[r2SCAN] cubic palladium triphosphide (PdP3) (space group Im-3, No. 204), (110) facet, P-terminated, with 2 P beneath: work function Φ = 5.0 eV
[r2SCAN] monoclinic Ca2TiNbO6 (space group P21/m, No. 11), (010) facet, Ca2O2-terminated, with 2 O beneath: work function Φ = 1.1 eV
[r2SCAN] tetragonal UIrSi3 (space group I4mm, No. 107), (101) facet, terminated by half a layer of U, with Si beneath: work function Φ = 3.4 eV
[r2SCAN] tetragonal SrMgPdSn2 (space group P4/nmm, No. 129), (100) facet, SrMgPdSn2-terminated, with SrMgPdSn2 beneath: work function Φ = 3.9 eV
[r2SCAN] B2 MnNi, (111) facet, terminated by half a layer of Ni, with Mn beneath: work function Φ = 4.0 eV
[r2SCAN] orthorhombic LaAl (space group Cmcm, No. 63), (110) facet, terminated by half a layer of La, with Al beneath: work function Φ = 2.8 eV
[r2SCAN] orthorhombic Ta2S (space group Pbcm, No. 57), (100) facet, terminated by 2 S, with Ta beneath: work function Φ = 4.3 eV
[r2SCAN] tetragonal MnAu4 (space group I4/m, No. 87), (101) facet, Au-terminated, with Au, Au and Mn beneath: work function Φ = 4.9 eV
[r2SCAN] monoclinic Ti4Ge3Si (space group P21/m, No. 11), (100) facet, terminated by 2 Ti, with 2 Ge beneath: work function Φ = 4.0 eV
[r2SCAN] monoclinic BiAlS2 (space group C2/c, No. 15), (20-1) facet, S-terminated, with Al beneath: work function Φ = 5.5 eV
[r2SCAN] tetragonal MoCr2MnAl2 (space group P4mm, No. 99), (100) facet, CrMnAl-terminated, with MoCrAl beneath: work function Φ = 3.8 eV
[r2SCAN] A15 Mo3Pt, (111) facet, terminated by half a layer of Pt, with 3 Mo beneath: work function Φ = 4.3 eV